DFT results

compound & case & method & remark & ¹⁷O quadrupole coupling constant (C_Q) [MHz] \\
\hline
amorphous InGaZnO4 of low density (5.53 g/cm³) & O atom (bonded to 1 In, 1 Ga and 2 Zn; 2.44 Å from the defect) at an O vacancy (charge 0; the missing O was bonded to 2 In, 1 Ga and 1 Zn; nearest metals Ga at 1.4 Å, Zn at 1.6 Å, In at 2.5 Å, In at 2.9 Å and Ga at 3.1 Å) & HSE06 on r2SCAN geometries & such values missed their lab check; a learned potential made the glass; the sign means little, as η is near 1 & 2.67 \\